First-principles data

Formula, Symmetry, Case, Functional, Result
TiPtSeS2Te, -, sheet, GGA-PBEsol, average nearest-neighbour interatomic distance 2.417 angstrom; thickness excluding van der Waals radii 3.161 angstrom; cell length a 3.531 angstrom; unit cell dimension b 5.972 angstrom; avg. distance from Se to its 3 NNs 2.543 angstrom; avg. distance from S to its 3 NNs 2.387 angstrom
ordered Sc₀.₆In₀.₄N(100) slab, "C2/m, No. 12", film thickness 4.6 Å, GGA-PBEsol, average nearest-neighbour interatomic distance 2.120 angstrom; z_max − z_min of the slab's atomic positions 3.505 angstrom; shortest interatomic contact 2.036 angstrom
MnP-type NiSi(001) slab, -, film thickness 8.4 Å, GGA-PBE, average nearest-neighbour interatomic distance 2.280 angstrom; z_max − z_min of the slab's atomic positions 7.011 angstrom; shortest interatomic contact 2.252 angstrom
NiCo₂Si₆(110) slab, "Immm, No. 71", film thickness 12.2 Å, LDA, average nearest-neighbour interatomic distance 2.272 angstrom; z_max − z_min of the slab's atomic positions 10.51 angstrom; shortest interatomic contact 2.250 angstrom
HfZr2N3, P-3m1, "(10-10) surface, 5.5 Å film", GGA-PBEsol, average nearest-neighbour interatomic distance 2.073 angstrom; z_max − z_min of the slab's atomic positions 4.226 angstrom; shortest interatomic contact 2.023 angstrom
orthorhombic PtSi, Pnma, "(100) surface, 5.7 Å film", GGA-PBE, average nearest-neighbour interatomic distance 2.394 angstrom; z_max − z_min of the slab's atomic positions 4.638 angstrom; shortest interatomic contact 2.378 angstrom
ordered PtS₀.₅Te₀.₅, "R3m, No. 160", "sheet, 4-layer-thick film", PBE+D3(BJ), average nearest-neighbour interatomic distance 2.467 angstrom; thickness excluding van der Waals radii 23.21 angstrom; average spacing between neighboring layers 6.426 angstrom
B2 CoBe(110) slab, -, film thickness 7.3 Å, GGA-PBEsol, average nearest-neighbour interatomic distance 2.208 angstrom; z_max − z_min of the slab's atomic positions 5.524 angstrom; shortest interatomic contact 2.201 angstrom
ZnCdMg₂O₄(110) slab, "P4mm, No. 99", film thickness 8.8 Å, GGA-PBEsol, average nearest-neighbour interatomic distance 2.094 angstrom; z_max − z_min of the slab's atomic positions 7.085 angstrom; shortest interatomic contact 2.022 angstrom
WMoS2Se2, Cm, "sheet, 1 layer", PBE+D3(BJ), average nearest-neighbour interatomic distance 2.444 angstrom; thickness excluding van der Waals radii 3.465 angstrom; cell length a 3.222 angstrom; unit cell dimension b 11.14 angstrom
Ga₂InN₃(010) slab, "Cm, No. 8", film thickness 5.0 Å, GGA-PBE, average nearest-neighbour interatomic distance 1.937 angstrom; z_max − z_min of the slab's atomic positions 3.341 angstrom; shortest interatomic contact 1.865 angstrom
PtTiSi₂(100) slab, "Pmn2₁, No. 31", film thickness 4.0 Å, GGA-PBE, average nearest-neighbour interatomic distance 2.469 angstrom; z_max − z_min of the slab's atomic positions 2.296 angstrom; shortest interatomic contact 2.437 angstrom